DFT results

## freestanding Ga2O3 membrane with (010) faces and 10 cation layers, taken from the β polymorph (C2/m), indexed on a 12.2 × 3.0 × 5.8 Å cell, with 2 NH3 taken up on each face per 69 Å² cell
r²SCAN+rVV10 results
remark: not checked against measurements
distance between cation planes 1 and 2, counting inward from the surface (average of top and bottom faces): 1.329 angstrom
distance between cation planes 2 and 3, counting inward from the surface (average of top and bottom faces): 1.644 angstrom
distance between cation planes 3 and 4, counting inward from the surface (average of top and bottom faces): 1.473 angstrom
distance between cation planes 4 and 5, counting inward from the surface (average of top and bottom faces): 1.554 angstrom
distance between cation planes 5 and 6, counting inward from the surface (average of top and bottom faces): 1.495 angstrom